Computed values

formula, case, method, remark, net growth per cycle (GPC) of Co at 400 °C [atoms/nm²], net growth per cycle (GPC) of Si at 400 °C [atoms/nm²]
thermal ALD of CoSi2 on Co/Si-terminated CoSi2(110) using Co(CO)3(NO) and then SiH3Cl, "doses: 10 Pa for 2 s then 100 Pa for 10 s, with 5 s purges", a mean-field microkinetic model on optB88-vdW//rev-vdW-DF2 (worse than guessing on published processes), "this model missed its lab check; the model has no sink for the precursor's carbon, so any that stays limits growth; saturation is unsure, as dense layers rebuild the surface; no growth of CoSi2, with solid Si3N4 favoured; that may be false, as this functional puts deposition too far uphill; not yet steady", 0.024, 0.047